Computed values

B3LYP-D4/C-PCM predicts that the third intermediate in the aqueous cleavage of the Si-O bond of Si(OH)3-OC2H5 (a cluster model of deposited SiO2) by water (3 further explicit waters, in pure water, associative path; at this point: adduct) has a Si–O(leaving group) distance of 2.016 angstrom.
B3LYP-D4/C-PCM predicts that the second transition state in the aqueous cleavage of the Si-O bond of Si(C6H5)(OH)2-OSiH3 (a cluster model of a low-k film or a silane's monolayer) by HF2⁻ (3 further explicit waters, etchant at 1 mol/L, associative path; at this point: H transfer) has a Si–O(leaving group) distance of 1.871 angstrom and an absolute value of the imaginary frequency of 87 1/cm.
B3LYP-D4/C-PCM predicts that the intermediate in the aqueous cleavage of the Si-O bond of SiH2(SiH3)-OH (a cluster model of silicon) by water (3 further explicit waters, in pure water, associative path; at this point: adduct) has a Si–O(leaving group) distance of 1.854 angstrom.
ωB97X-D3(BJ) gives the gas-phase protolysis SiCl(CH3)3 + CH3C(O)OH → SiCl(CH3)2(OC(CH3)(O)) + CH4 a length of the newly formed Si–O bond in the first product of 1.69 angstrom, a first-product Mayer bond order for the newly created Si–O bond of 1.06, a q_Si (Hirshfeld, product 1) of 0.44 e, a length of the newly formed H–C bond in the second product of 1.10 angstrom and a Mayer bond index for the H-C bond formed in the second product of 1.00.
B3LYP-D4/C-PCM predicts that the first transition state in the aqueous cleavage of the Si-O bond of SiF3-OGa(OH)2(H2O) (a cluster model of a silicate of Ga) by HF (3 further explicit waters, etchant at 1 mol/L, associative path; at this point: Si-F forms) has a Si–O(leaving group) distance of 1.567 angstrom, an absolute value of the imaginary frequency of 87 1/cm, a Si-F distance (forming bond) of 2.506 angstrom and an angle between the forming bond and the leaving-group bond of 83 °.
B3LYP-D4/C-PCM gives the first transition state of Si-O bond breaking in the aqueous etching of SiO<sub>2</sub> by H<sub>3</sub>PO<sub>4</sub> (modeled with the SiF<sub>3</sub>-OSiH<sub>3</sub> cluster) (no further explicit waters, etchant at 1 mol/L, associative path; at this point: Si-O forms) a Si–O(leaving group) distance of 1.603 angstrom, an absolute value of the imaginary frequency of 146 1/cm, a Si-O distance (forming bond) of 2.216 angstrom and an angle between the forming bond and the leaving-group bond of 83 °.
B3LYP-D4/C-PCM gives the intermediate in the aqueous cleavage of the Si-O bond of Si(OH)2-O in the ring Si(OH)2O(SiH2O)2 (a cluster model of strained SiO2) by HF with H3PO4 (3 further explicit waters, etchant at 1 mol/L, its parts already together, associative path; at this point: adduct) a Si–O(leaving group) distance of 1.787 angstrom, a Si–F distance to the incoming group of 1.730 angstrom and a ∠(new ligand–central atom–leaving group) of 174 °.
B3LYP-D4/C-PCM gives the third transition state of the Si-O cleavage reaction in the aqueous etching of SiO<sub>2</sub> by HF (modeled with the Si(OH)<sub>3</sub>-OSi(OH)<sub>2</sub>F cluster) (3 further explicit waters, etchant at 1 mol/L, associative path; at this point: Si-O breaks) a Si–O(leaving group) distance of 2.220 angstrom and an absolute value of the imaginary frequency of 130 1/cm.